When NiTi (P31m, No. 157) (+1% [0001] uniaxial strain) is calculated with EAM (force field) (remark: doubtful), the strain energy is 0.954 meV per atom and the uniaxial stress σ (positive in tension) is 2.135 GPa.
We ran PET-MAD-S 1.6 (machine-learned potential) on InAl2 (P-3m1, No. 164) ((0001) in-plane biaxial strain of -2%) and found that its strain energy is 4.427 meV per atom and its mean in-plane stress σ∥ (positive = tensile) is -1.968 GPa.